Computed values

cubic K2O6RuSc (space group Fm-3m) by HSE06 -> density of states within about 0.4 eV of the Fermi energy 0.321 states/eV per atom
Ag5Ba3, thin (110)-oriented layer, around 9 Å in thickness by mTASK -> work function 1.99 eV
chalcopyrite zinc tin diphosphide, tin-site copper, 1/8 substitution by r²SCAN -> cell parameter a 5.615 Å, lattice constant c 11.15 Å, mean dopant-site bond length (CN = 4) 2.289 Å, relative change in mean atomic volume -2.667 %
trigonal CN2Nb2V (space group P3m1), carbon-site sulfur (6-fold site), 1/8 substitution by optB88-vdW (remark: doubtful: it includes the strain energy of another functional's geometry) -> substitution energy 1.29 eV
delta-Pd2Al3 (space group P-3m1), Co substituting for Pd, 1 in 18 by PET-OMat-S (machine-learned potential) -> substitution energy 0.81 eV
SrRh2O6 (space group P-31m), neutral O interstitial, 27-atom cell by r²SCAN (remark: doubtful) -> density of states within about 0.4 eV of the Fermi energy 0.369 states/eV per atom, electron spin polarization in an energy window around EF -46.14 %, total spin moment per cell 11.99 μ_B
tetragonal C2N2Nb3Ti (space group I4/mmm), (100) surface, film thickness 8.8 Å by GGA-PBEsol -> work function 3.46 eV
tetragonal MoRuV (space group P4/nmm), (001) surface, film thickness 9.2 Å by SOGGA -> work function 4.11 eV
tetragonal N5Ti4 (space group I4/m) by optB88-vdW -> theoretical band gap 0.00 eV
monoclinic BaSn5Te6 (space group C2/m), neutral tellurium vacancy defect (site 1 of 2), 36-atom supercell by GGA-PBEsol -> theoretical largest energy gap near the Fermi level 0.230 eV, theoretical energy gap between occupied and unoccupied states 0.230 eV
TiCoNiZn (space group F-43m), (110) surface, 4.1 Å film by HSE06 -> theoretical band gap 0.00 eV
tetragonal As5BGa4 (space group I-4), arsenic-site germanium (next to 4 Ga), 1/15 substitution by AM05 (remark: doubtful: it includes the strain energy of another functional's geometry) -> substitution energy 1.31 eV
AuAg4Sn (space group Amm2), (110) surface, 7.7 Å film by r²SCAN -> mean distance to the closest neighbouring atom 2.828 Å, separation of the film's two opposite outermost atomic planes 6.146 Å, smallest interatomic separation 2.816 Å
rhombohedral BeCs4P2 (space group R-3m) by GGA-PBEsol -> Debye temperature from elastic constants 138.3 K
monoclinic O7ScTi2Y (space group C2) by SevenNet-0 (machine-learned potential) -> Hill-averaged shear modulus GH 37.90 GPa, modulus of elasticity (Hill average) 103.0 GPa, Poisson's ratio from the Hill-averaged bulk and shear moduli 0.359
MgLa2Zn3Al4 (space group P-4m2), neutral Zn vacancy (4-fold site), 30-atom cell, from the pure elements by HSE06 (remark: doubtful: it includes the strain energy of another functional's geometry) -> defect formation enthalpy ΔHf 2.37 eV
orthorhombic ordered Cd0.25Hg0.75S0.25Te0.75 (space group Amm2), sulfur-site arsenic, 1/4 substitution by r2SCAN+SOC (remark: doubtful: it includes the strain energy of another functional's geometry) -> substitution energy 0.95 eV
cubic Al16Rh7Ti6 (space group Fm-3m), titanium-site niobium, 1/6 substitution by GGA-PBEsol -> substitution energy 0.01 eV
tetragonal Pd5Rh (space group P4/mmm), (101) surface, film thickness 8.0 Å by MS-B86bl -> density of states within about 0.2 eV of the Fermi energy 2.047 states/eV per atom
Al3Nb5, thin (101)-oriented layer, approximately 11 Å thick, with Zr on the outermost Nb sites by LDA -> theoretical band gap 0.00 eV
tetragonal IrNb2Rh (space group P4/mmm) by SevenNet-l3i5 (machine-learned potential) -> Hill-averaged shear modulus GH 50.43 GPa, modulus of elasticity (Hill average) 141.6 GPa, elastic tensor component C11 286.9 GPa, elastic tensor component C12 216.6 GPa, elastic tensor component C13 227.0 GPa, elastic tensor component C33 311.4 GPa
tetragonal AgAlCd2S4 (space group I-42m), aluminum-site germanium, 1/4 substitution by LDA (remark: doubtful: it includes the strain energy of another functional's geometry) -> substitution energy 2.96 eV
orthorhombic Al4GaSe7 (space group Pmn2_1) by LDA (remark: doubtful: the average over energy may be far from the value at the Fermi level itself, and can even change the other way) -> density of states within about 0.4 eV of the Fermi energy 0.229 states/eV per atom
SnGe4S2Se3 (space group R3m), (11-20) surface, 5.9 Å film by GGA-PBEsol (remark: doubtful: the cells may differ in a second way, such as a distortion that only some of them made, so their differences needn't come from the stated change) -> theoretical direct band gap 0.592 eV